Calculated properties

Formula, Method, Remark, Result
film of tetragonal BaTe3(001) on tetragonal Cu2WS4(001), r2SCAN+rVV10, -, ideal work of separation (W_sep) 0.21 J m-2; shortest nearest-neighbor distance across the interface 3.65 Å; interfacial dipole -0.10 eV
film of cubic SiGe(110) on hexagonal MoS2(0001), r2SCAN+rVV10, -, ideal work of separation (W_sep) 0.27 J m-2; shortest nearest-neighbor distance across the interface 3.08 Å; interfacial dipole -0.16 eV
film of cubic TiIr3(100) on cubic Mg3NF3(100), r2SCAN+rVV10, this method failed a lab check: work of separation, ideal work of separation (W_sep) 1.48 J m-2
film of orthorhombic BaZnOS(010) on cubic CsAu(100), r2SCAN+rVV10, -, ideal work of separation (W_sep) 0.70 J m-2; shortest nearest-neighbor distance across the interface 3.14 Å; interfacial dipole 0.25 eV